Ca2Au7Sn in P-4m2 | DFT (r2SCAN) | calculated bandgap energy 0.0 eV
MnNpBr6 in R-3 | r²SCAN+U+rVV10 | magnetic moment 1.0 Bohr magnetons per atom